## Nb6Mo5Mn (001) surface (Immm), slab thickness = 20.2 Å
HISS results
density of states within about 0.2 eV of the Fermi level: 0.601 states/eV per atom

## LaYAgZn (F-43m), (110) surface, 10.3 Å film
HSE results
density of states within about 0.2 eV of the Fermi level: 0.657 states/eV per atom

## BaGa (100) surface (I4/mmm), slab thickness = 7.3 Å
v2-sregTM results
density of states within about 0.2 eV of the Fermi level: 1.043 states/eV per atom

## Sc4Zn3Al (11-20) surface (R-3m), slab thickness = 9.4 Å
HSE results
density of states within about 0.2 eV of the Fermi level: 0.739 states/eV per atom

## Ca3NiAl3Si2 (P-62m)
r²SCAN results
remark: doubtful
density of states within about 0.2 eV of the Fermi level: 0.432 states/eV per atom

## RuPt (11-20) surface (P-6m2), slab thickness = 8.2 Å
WC results
density of states within about 0.2 eV of the Fermi level: 1.462 states/eV per atom

## Pd8CuSi2 (001) surface (Immm), slab thickness = 11.4 Å
GGA-PBEsol results
density of states within about 0.2 eV of the Fermi level: 0.494 states/eV per atom

## Nb8Pd (Fmmm)
OFR2 results
density of states within about 0.2 eV of the Fermi level: 0.970 states/eV per atom

## TiTaMoAl (P4mm), (110) surface, 4.6 Å film
HSE results
density of states within about 0.2 eV of the Fermi level: 0.604 states/eV per atom

## ordered Sr0.5Ca0.5Sn3 (0001) surface (R-3m), slab thickness = 10.9 Å
GGA-PBEsol results
density of states within about 0.2 eV of the Fermi level: 0.466 states/eV per atom

## ZrCl (P-3m1), atomically thin sheet, 1-layer
rVV10 results
density of states within about 0.2 eV of the Fermi level: 0.568 states/eV per atom

## TiTa8 (100) surface (I4/mmm), slab thickness = 9.8 Å
GGA-PBEsol results
density of states within about 0.2 eV of the Fermi level: 0.883 states/eV per atom